Simulation summary

According to HSE06 on r2SCAN geometries, c-SrTiO3:F (Pm-3m) with F_O on 4.17% of O sites, 2.1×10²¹ cm⁻³ (periodic neutral impurities, r2SCAN lattice of the undoped host, spin-orbit coupling neglected) (remark: not checked against measurements; forms that distort the whole host were lower) has a shift on doping of the fourth-lowest level into which the valence band edge splits (majority spin) of 0.001 eV and a spectral weight of the fourth-lowest level into which the valence band edge splits (majority spin) of 33 %.